Calculated properties

PET-MAD-S 1.6+D3(BJ) (machine-learned potential) run on Li2BaCaP2 (space group P-3m1), (11-20) surface, 11.0 Å film finished: surface energy σ = 0.98 J/m2
SevenNet-0 (machine-learned potential) run on Ba2TaO4 (barium tantalum oxide) (space group I4/mmm), (001)-oriented surface, film 6.6 angstroms in thickness finished: surface energy σ = 0.13 J/m2